Relaxed structures from a DFT study of Ti on In's site at the In core of the 30° Shockley partial in InP (F-43m)

They can include metastable forms and reference structures, such as a clean host or a free molecule. Learned potentials proposed many of the starting structures, and made any amorphous part.

The defect in the dipole's cell (In287P288Ti, charge +1), relaxed in r2SCAN:
576
Lattice="22.3452 -20.4671 0.9988 21.172 20.4671 -0.9253 0 0 16.707" pbc="T T T"
P 13.006 9.794 -0.404
In 27.548 7.216 -0.255
P 27.516 9.77 -0.257
In 15.435 10.632 -0.274
In 29.909 10.643 -0.343
P 17.895 6.391 -0.227
P 25.142 6.377 -0.196
In 20.313 7.23 -0.192
P 20.285 9.784 -0.206
In 22.698 10.63 -0.203
P 15.467 13.195 -0.249
P 22.7 13.185 -0.163
In 17.893 14.043 -0.172
In 25.107 14.034 -0.198
In 25.211 3.826 -0.136
P 17.965 16.601 -0.078
P 25.131 16.589 -0.114
In 20.39 17.47 -0.057
In 15.861 0.444 0.035
In 22.945 0.419 0.022
P 13.524 -0.479 0.141
In 28.038 -2.963 0.245
In 13.551 -3.034 0.294
P 30.53 -7.228 0.396
P 32.98 -3.735 0.389
In 11.179 -6.567 0.484
In 32.948 -6.326 0.492
P 11.229 -4.052 0.495
P 8.739 -7.284 0.62
In 6.348 -3.007 0.739
In 35.427 -2.926 0.849
P 6.394 -0.444 0.874
In 4.059 0.468 0.995
P 42.957 -0.439 1.099
In 40.563 0.426 1.164
P 4.407 3.003 1.246
P 35.586 -0.387 1.257
In 6.86 3.832 1.306
P 6.922 6.39 1.422
In 35.93 3.892 1.511
P 9.977 -0.638 1.632
P 35.967 6.439 1.555
In 9.36 7.204 1.619
P 11.893 2.922 1.719
P 33.517 3.132 1.688
In 31.147 7.284 1.697
P 31.131 9.827 1.727
In 11.795 10.671 1.667
In 14.303 3.829 1.845
P 14.244 6.386 1.765
P 28.771 6.358 1.814
P 16.654 9.789 1.825
In 26.313 10.624 1.838
P 31.15 -0.467 1.9
In 28.83 3.798 1.886
P 21.524 6.379 1.904
In 16.669 7.231 1.852
In 23.933 7.226 1.893
P 23.904 9.78 1.883
In 19.074 10.634 1.881
P 19.092 13.192 1.92
P 26.307 13.179 1.875
In 21.508 14.045 1.936
P 19.184 2.977 1.954
P 26.427 2.967 1.951
In 21.594 3.825 1.969
P 21.566 16.603 2.029
In 23.978 17.467 2.001
P 24.193 -0.442 2.099
In 12.246 0.411 2.144
In 19.35 0.429 2.133
In 26.589 0.42 2.071
In 21.939 -16.617 2.248
P 16.95 -0.425 2.185
P 19.53 -17.481 2.294
P 22.007 -14.059 2.335
In 24.423 -13.209 2.341
In 21.999 -6.39 2.34
P 21.937 -3.834 2.263
In 17.104 -2.979 2.3
In 24.349 -2.993 2.274
In 33.451 0.656 2.277
In 17.201 -13.19 2.394
P 17.203 -10.637 2.425
P 24.447 -10.648 2.373
In 19.612 -9.791 2.375
In 26.867 -9.807 2.418
P 19.587 -7.235 2.358
P 26.859 -7.243 2.389
In 14.754 -6.405 2.447
P 14.711 -3.848 2.408
P 29.239 -3.837 2.373
In 31.66 -2.979 2.421
In 29.282 -6.404 2.466
In 9.964 -3.103 2.478
P 31.728 -10.685 2.564
In 12.376 -9.821 2.564
P 12.358 -7.272 2.608
P 34.164 -7.217 2.605
In 7.534 -6.437 2.717
In 36.601 -6.399 2.827
P 7.561 -3.886 2.777
In 7.825 0.429 2.804
P 36.66 -3.838 2.918
In 39.108 -3.007 3.016
P 2.971 -0.44 3.102
P 39.349 -0.455 3.228
In 0.582 0.435 3.161
In 36.961 0.385 3.322
P 8.136 2.929 3.379
P 37.098 2.963 3.562
In 10.594 3.725 3.747
P 10.585 6.31 3.73
In 34.778 7.273 3.661
In 32.376 3.999 3.801
P 32.346 6.521 3.792
In 13.001 7.215 3.836
P 13.006 9.79 3.776
In 29.928 10.653 3.829
In 27.561 7.221 3.909
P 27.53 9.778 3.912
In 15.432 10.639 3.904
P 15.455 13.203 3.93
P 15.527 2.973 3.971
P 30.037 2.968 3.968
In 17.954 3.82 4.028
In 25.216 3.823 4.038
P 17.888 6.376 3.953
P 25.154 6.376 3.975
In 20.306 7.224 3.988
P 20.287 9.782 3.971
In 22.701 10.634 3.975
P 22.716 13.193 4.013
In 17.882 14.043 4.01
In 25.126 14.05 3.978
In 30.086 0.401 4.117
P 22.817 2.97 4.061
P 17.943 16.602 4.112
P 25.192 16.612 4.061
In 20.365 17.465 4.126
P 27.717 -0.465 4.198
P 20.591 -0.437 4.204
In 15.663 0.427 4.237
In 22.985 0.42 4.184
P 23.13 -17.474 4.335
In 25.551 -16.613 4.341
In 20.723 -2.989 4.347
In 18.321 -16.625 4.39
P 25.628 -14.055 4.434
In 20.797 -13.208 4.428
P 23.207 -7.245 4.437
In 18.38 -6.393 4.449
P 25.561 -3.852 4.383
P 18.322 -3.839 4.38
In 27.977 -3.008 4.434
P 13.224 -0.435 4.369
P 18.387 -14.063 4.47
In 28.053 -13.211 4.502
P 20.812 -10.649 4.462
P 28.09 -10.647 4.519
In 16.004 -9.797 4.525
In 23.226 -9.803 4.458
P 15.978 -7.246 4.518
In 25.625 -6.409 4.467
In 13.478 -2.986 4.476
P 13.604 -10.653 4.62
In 30.518 -9.802 4.633
P 30.532 -7.225 4.574
P 32.991 -3.729 4.56
In 11.116 -6.361 4.67
In 32.951 -6.322 4.664
P 11.06 -3.769 4.688
P 8.735 -7.261 4.795
In 6.435 -3 4.907
In 35.461 -2.968 5.015
P 6.737 -0.44 4.998
In 4.291 0.427 5.137
In 33.543 0.639 5.12
P 42.87 -0.442 5.288
P 35.801 -0.457 5.449
In 40.479 0.43 5.364
P 4.445 2.982 5.412
In 6.884 3.816 5.464
P 6.933 6.379 5.585
In 35.952 3.895 5.667
P 35.976 6.441 5.736
P 33.563 3.09 5.842
In 9.364 7.205 5.787
In 11.794 10.675 5.843
P 11.843 2.888 5.927
P 14.23 6.364 5.949
In 31.142 7.298 5.902
P 31.13 9.839 5.911
In 14.275 3.798 6.035
In 28.807 3.833 6.036
P 28.76 6.388 5.998
In 16.658 7.219 6.028
P 16.649 9.78 5.999
In 26.314 10.614 6.01
P 19.193 2.976 6.127
P 26.416 2.968 6.13
In 21.604 3.821 6.144
P 21.529 6.375 6.078
In 23.94 7.22 6.065
P 23.905 9.775 6.057
In 19.071 10.628 6.056
P 19.094 13.187 6.092
P 26.302 13.169 6.055
In 21.509 14.044 6.107
P 31.44 -0.4 6.173
P 21.573 16.603 6.193
In 23.984 17.476 6.158
P 24.143 -0.45 6.303
P 16.974 -0.435 6.282
In 19.369 0.426 6.267
In 26.526 0.416 6.276
In 21.921 -16.617 6.428
P 19.509 -17.48 6.471
P 21.998 -14.059 6.512
In 24.413 -13.203 6.52
P 24.444 -10.645 6.549
P 19.58 -7.238 6.543
In 21.991 -6.397 6.523
P 14.713 -3.856 6.535
P 21.923 -3.842 6.451
P 29.252 -3.826 6.54
In 17.104 -2.987 6.455
In 24.333 -3 6.457
In 17.207 -13.189 6.572
P 17.202 -10.636 6.61
In 19.611 -9.794 6.557
In 26.866 -9.804 6.599
P 26.863 -7.242 6.566
In 14.76 -6.41 6.605
In 29.285 -6.391 6.643
In 31.671 -2.926 6.585
In 12.107 0.404 6.566
P 31.729 -10.686 6.738
In 12.377 -9.823 6.701
P 12.362 -7.275 6.697
P 34.159 -7.214 6.783
In 7.529 -6.453 6.904
In 9.929 -3.102 6.917
In 36.594 -6.398 7.016
P 7.53 -3.906 6.997
P 36.642 -3.838 7.125
In 39.085 -2.992 7.206
P 2.999 -0.428 7.189
In 7.683 0.447 7.231
In 0.602 0.435 7.276
P 39.283 -0.437 7.451
In 36.892 0.462 7.583
P 8.092 2.966 7.581
P 9.935 -0.628 7.743
P 37.093 3.012 7.754
In 34.765 7.283 7.837
In 10.562 3.746 7.943
In 32.366 3.892 7.943
P 10.575 6.326 7.909
P 32.359 6.445 7.956
In 12.995 7.223 8.014
P 13.003 9.799 7.954
In 29.911 10.644 8.011
P 15.559 2.978 8.144
P 29.999 2.997 8.129
P 17.897 6.389 8.127
In 27.549 7.22 8.095
P 20.287 9.783 8.147
P 27.517 9.774 8.095
In 15.433 10.635 8.079
P 15.463 13.198 8.105
In 30.155 0.452 8.216
P 22.813 2.966 8.245
In 17.972 3.837 8.199
In 25.215 3.82 8.219
P 25.145 6.373 8.157
In 20.316 7.227 8.162
In 22.7 10.628 8.15
P 22.701 13.184 8.19
In 17.889 14.045 8.182
In 25.108 14.03 8.154
P 25.132 16.587 8.239
P 27.773 -0.444 8.343
P 17.96 16.603 8.276
In 20.386 17.471 8.297
P 20.537 -0.434 8.396
In 15.866 0.444 8.39
In 22.938 0.414 8.381
P 23.136 -17.476 8.5
In 25.559 -16.616 8.499
In 20.702 -2.986 8.526
P 13.528 -0.478 8.495
In 18.328 -16.617 8.578
P 25.63 -14.059 8.6
In 20.8 -13.206 8.609
P 20.817 -10.648 8.64
In 23.23 -9.801 8.637
P 23.213 -7.244 8.614
In 18.364 -6.39 8.629
In 25.63 -6.402 8.641
P 18.296 -3.833 8.561
P 25.572 -3.844 8.556
In 13.553 -3.034 8.648
In 27.988 -2.989 8.595
P 18.391 -14.058 8.651
In 28.059 -13.225 8.669
P 28.09 -10.659 8.693
In 15.987 -9.794 8.703
P 15.956 -7.237 8.7
P 32.969 -3.739 8.736
P 13.576 -10.63 8.798
In 30.516 -9.807 8.808
P 30.527 -7.232 8.75
In 11.18 -6.567 8.838
In 32.944 -6.323 8.844
P 11.23 -4.051 8.849
P 8.74 -7.283 8.973
In 6.348 -3.008 9.092
In 35.414 -2.93 9.203
P 6.393 -0.444 9.226
In 4.059 0.468 9.347
P 42.946 -0.437 9.451
In 40.55 0.426 9.514
P 35.609 -0.394 9.627
P 4.407 3.003 9.6
In 6.859 3.833 9.66
P 6.922 6.39 9.777
In 35.931 3.891 9.868
P 35.971 6.439 9.908
P 9.978 -0.637 9.986
P 33.523 3.124 10.042
In 9.36 7.206 9.973
In 31.152 7.286 10.048
In 11.791 10.682 10.025
P 11.894 2.923 10.072
P 14.245 6.387 10.118
P 31.135 9.83 10.08
In 14.304 3.829 10.198
In 28.822 3.834 10.236
P 28.767 6.389 10.178
In 16.67 7.231 10.205
In 23.938 7.224 10.247
P 16.654 9.79 10.177
P 23.907 9.779 10.236
In 19.075 10.634 10.233
In 26.315 10.622 10.194
P 26.309 13.178 10.229
P 31.246 -0.456 10.348
P 19.189 2.976 10.31
P 26.43 2.97 10.31
In 21.601 3.822 10.325
P 21.528 6.377 10.258
P 19.092 13.193 10.272
In 21.508 14.045 10.287
In 26.57 0.418 10.424
P 21.566 16.603 10.381
In 23.978 17.467 10.353
P 16.956 -0.424 10.543
P 24.177 -0.444 10.467
In 12.247 0.411 10.497
In 19.358 0.428 10.495
P 19.525 -17.483 10.648
In 21.934 -16.62 10.602
P 21.929 -3.838 10.619
In 24.34 -2.996 10.627
P 22.004 -14.062 10.688
In 17.203 -13.19 10.749
In 24.42 -13.213 10.695
P 24.443 -10.653 10.727
In 19.611 -9.793 10.729
P 26.854 -7.251 10.741
P 19.584 -7.237 10.712
In 21.995 -6.394 10.695
P 29.228 -3.844 10.714
In 17.106 -2.978 10.655
In 33.492 0.655 10.653
P 17.203 -10.637 10.779
In 26.864 -9.812 10.773
In 14.756 -6.402 10.802
In 29.274 -6.404 10.817
P 14.713 -3.846 10.763
In 9.965 -3.103 10.831
In 31.643 -2.957 10.761
P 31.727 -10.683 10.919
In 12.379 -9.817 10.918
P 12.36 -7.268 10.962
P 34.156 -7.203 10.967
In 7.535 -6.436 11.07
P 7.562 -3.885 11.13
In 36.597 -6.397 11.183
In 7.825 0.429 11.157
P 36.652 -3.837 11.275
In 39.102 -3.007 11.372
P 2.969 -0.44 11.453
In 0.58 0.435 11.511
P 39.357 -0.457 11.591
In 36.97 0.382 11.698
P 8.136 2.93 11.732
P 37.098 2.963 11.921
In 34.781 7.276 12.014
In 10.594 3.726 12.099
P 10.585 6.311 12.083
P 32.35 6.521 12.144
P 13.005 9.793 12.129
In 32.387 3.999 12.154
In 13.001 7.217 12.189
In 29.929 10.656 12.181
P 15.528 2.973 12.324
P 30.04 2.988 12.317
P 17.889 6.377 12.305
P 25.156 6.381 12.334
In 20.307 7.225 12.339
In 27.561 7.229 12.273
P 20.287 9.782 12.323
P 27.53 9.784 12.274
In 15.432 10.639 12.256
In 22.701 10.634 12.327
P 15.455 13.203 12.283
In 25.126 14.049 12.331
P 22.825 2.971 12.423
In 17.954 3.82 12.381
In 25.223 3.828 12.39
P 22.716 13.193 12.365
In 17.882 14.043 12.363
P 25.192 16.612 12.413
In 30.104 0.425 12.464
P 17.943 16.601 12.464
In 20.365 17.465 12.478
P 27.736 -0.455 12.551
P 20.603 -0.433 12.571
In 15.664 0.428 12.591
In 23 0.422 12.558
P 23.129 -17.474 12.688
In 18.32 -16.625 12.747
In 25.551 -16.612 12.694
P 18.325 -3.836 12.737
P 25.566 -3.847 12.735
In 20.727 -2.986 12.705
P 13.225 -0.434 12.723
P 18.389 -14.063 12.825
P 25.628 -14.055 12.789
In 20.798 -13.207 12.783
P 20.813 -10.647 12.817
In 23.227 -9.801 12.812
P 23.209 -7.242 12.791
In 18.383 -6.391 12.805
In 25.627 -6.404 12.818
In 13.478 -2.985 12.83
In 27.982 -3 12.774
In 28.053 -13.209 12.856
P 28.091 -10.645 12.874
In 16.006 -9.795 12.879
P 15.98 -7.244 12.873
P 30.533 -7.219 12.926
P 32.974 -3.694 12.926
P 13.606 -10.651 12.974
In 30.519 -9.797 12.987
In 11.117 -6.359 13.024
In 32.944 -6.294 13.027
P 11.061 -3.768 13.042
P 8.735 -7.259 13.149
In 6.435 -2.999 13.26
In 35.457 -2.965 13.375
P 6.737 -0.439 13.35
In 4.29 0.427 13.489
In 33.571 0.653 13.467
P 42.877 -0.442 13.643
In 40.489 0.431 13.722
P 35.818 -0.463 13.833
P 4.445 2.982 13.765
In 6.884 3.816 13.817
P 6.934 6.38 13.939
In 35.956 3.897 14.027
P 35.978 6.443 14.09
In 9.365 7.206 14.141
P 33.564 3.098 14.208
In 31.144 7.302 14.249
In 11.794 10.679 14.196
P 11.842 2.888 14.279
P 14.23 6.363 14.299
P 31.13 9.841 14.265
In 14.274 3.798 14.387
In 28.823 3.828 14.391
P 21.527 6.379 14.432
P 28.767 6.382 14.362
In 16.657 7.219 14.38
In 23.937 7.224 14.419
P 16.649 9.78 14.351
P 23.904 9.778 14.412
In 19.072 10.628 14.408
In 26.312 10.618 14.369
P 19.095 13.187 14.444
P 26.301 13.172 14.411
P 19.192 2.977 14.481
P 26.429 2.98 14.491
In 21.602 3.826 14.497
In 21.51 14.044 14.459
P 21.574 16.603 14.545
In 23.985 17.477 14.511
P 16.973 -0.434 14.636
P 31.41 -0.317 14.644
In 19.367 0.428 14.624
In 26.59 0.434 14.637
P 24.197 -0.434 14.675
P 19.512 -17.478 14.826
In 21.924 -16.614 14.782
P 21.939 -3.831 14.808
In 17.105 -2.987 14.81
In 24.351 -2.988 14.811
P 22.001 -14.056 14.866
In 17.21 -13.186 14.927
In 24.416 -13.198 14.874
P 24.448 -10.639 14.903
In 19.615 -9.788 14.911
P 19.588 -7.232 14.898
P 26.869 -7.232 14.918
In 22 -6.388 14.877
P 14.713 -3.856 14.889
P 29.263 -3.814 14.886
In 12.105 0.404 14.918
P 17.206 -10.633 14.965
In 26.87 -9.796 14.953
In 14.761 -6.41 14.959
In 29.292 -6.383 14.994
In 31.672 -2.893 14.97
P 31.729 -10.684 15.092
In 12.378 -9.823 15.054
P 12.362 -7.276 15.052
P 34.159 -7.208 15.135
In 7.529 -6.452 15.258
In 9.928 -3.102 15.271
In 36.597 -6.4 15.372
P 7.529 -3.905 15.351
P 36.647 -3.841 15.479
P 3.003 -0.428 15.543
In 39.089 -2.992 15.559
In 0.607 0.436 15.63
In 7.681 0.447 15.584
P 39.302 -0.44 15.811
In 36.914 0.459 15.946
P 8.091 2.966 15.934
P 9.933 -0.629 16.096
P 37.101 3.011 16.11
In 34.756 7.271 16.189
In 10.561 3.745 16.296
In 32.359 3.881 16.298
P 10.576 6.325 16.262
P 32.341 6.436 16.309
In 12.996 7.22 16.365
P 30.003 2.854 16.484
P 15.556 2.978 16.497
Ti 30.234 0.438 16.597
P 22.811 2.97 16.598
In 17.968 3.839 16.551
P 20.544 -0.431 16.747
P 27.945 -0.368 16.713
P 23.138 -17.475 16.853
In 18.334 -16.613 16.933
In 25.561 -16.615 16.853
P 18.299 -3.832 16.914
P 25.61 -3.807 16.911
In 20.705 -2.983 16.879
P 18.396 -14.054 17.005
P 25.632 -14.057 16.953
In 20.805 -13.199 16.963
In 28.061 -13.223 17.022
P 28.092 -10.655 17.047
P 20.825 -10.639 16.994
In 23.239 -9.787 16.991
P 23.231 -7.225 16.968
In 18.364 -6.39 16.982
In 25.65 -6.376 16.994
In 15.983 -9.798 17.057
P 15.956 -7.24 17.053
P 13.571 -10.639 17.151
In 30.518 -9.806 17.161
